Calculated properties

Q: What does r2SCAN meta-GGA give for P substituting for Al at the Σ11 (113)[1-10] symmetric tilt grain boundary in L12 Al3Sc (0.9 solute atoms per nm²)?
A: The nearest-neighbor P-Sc distance (shortest) is 2.69 Å, the nearest-neighbor P-Al distance (shortest) is 2.79 Å, the Bader-analysis charge state of the phosphorus solute (negative = electrons gained) is -1.86 e and the expansion normal to the boundary relative to the clean boundary is 0.00 Å.